Within LDA, Mo3VS3Se5 (P3m1) is found to have a magnetic moment of 0.0 μB per atom.
Ag3VSe4 (P-43m) was studied in HSE06, where its calculated band gap equals 1.6 eV.
Within HSE06, LiAlSnPbO6 (R3) is found to have a calculated band gap of 2.8 eV.
Within r2SCAN+rVV10, AlGeNO2 (Imma) is found to have a volume of 9 Å³ per atom.
rhombohedral Ag1 Ba1 Zn2 (No. 166) was studied in r2SCAN+SOC, where its volume equals 26 Å³ per atom.
Within PBEsol, cubic Ba3 O1 Sc1 (No. 221) is found to have a bulk modulus of 29 GPa.
tetragonal Pb1 Ru2 Y3 (No. 123) was studied in PBEsol, where its bulk modulus equals 82 GPa.
CsPbCO3H (P-6m2) was studied in r2SCAN (remark: doubtful), where its electron effective mass equals 0.19 electron masses.
tetragonal Hg1 Pb1 Te2 (No. 115) was studied in AK13, where its hole mass (harmonic mean over directions) equals 0.838 m_e.
Within PBEsol, orthorhombic As1 Ca4 K4 P3 (No. 25) is found to have a calculated band gap of 1.6 eV.
hexagonal neptunium tribromide (NpBr3) (No. 176) (+1.6% equibiaxial strain in (0001)) was studied in PBEsol, where its largest spin moment on one atom equals 3.772 μB, its energy relative to the unstrained cell equals 1.485 meV/atom and its mean in-plane stress, positive in tension equals 0.507 GPa.
Within MACE-MPA-0 (machine-learned potential), monoclinic As2 B1 Ga3 N2 (No. 6) is found to have a lowest optical phonon at the zone centre (negative if imaginary) of 81.43 cm⁻¹.